Calculated properties

Calculations on Pb4(CO3)Br6·H2O in P2_1/m with r²SCAN+rVV10 yield a volume of 20.8 Å3/atom.

Calculations on SrReN3 in C2/c with r²SCAN yield a volume of 16.9 Å3/atom.

Calculations on MgTi5O10 in P2_1 with r²SCAN+U yield a bulk modulus B of 177 GPa.

With RPBE, we obtain for rhombohedral Sb(0001) in R-3m a DFT-RPBE adsorption energy E_ads of H of 0.90 eV, a ΔE_ads(OH) at the RPBE level of 0.86 eV and a RPBE-calculated ΔE_ads(H) − ΔE_ads(OH) of 0.04 eV.

With r²SCAN, we obtain for SrMg3SiN4(101) in I4_1/a a specific surface energy of 1.73 J m⁻².

With r²SCANh, we obtain for CaGaP in Pnma a volume of 21.7 Å3/atom.

Calculations on SrSnO2 in Pmmn with the RPA on parting layers (on PBEsol's orbitals, with r²SCAN+rVV10's spacing and relaxation) yield a RPA interlayer binding energy of 20.1 meV Å⁻².

With r²SCAN+rVV10, we obtain for Hf6RuMo11O48 in Cm a modulus of elasticity in shear of 22 GPa and a tensile modulus of 56 GPa.

Calculations on BaCu2Ge in Pmmn with r²SCAN yield a modulus of elasticity in shear of 23 GPa and a tensile modulus of 60 GPa.

With r²SCAN, we obtain for Nb48Si15As in P1 a modulus of elasticity in shear of 76 GPa and a tensile modulus of 202 GPa.

Calculations on LiCu2PS4 in Pmn2_1 with r²SCAN yield a volume of 17.9 Å3/atom.

With r²SCAN, we obtain for DyZnAsO in P4/nmm a bulk modulus B of 85 GPa.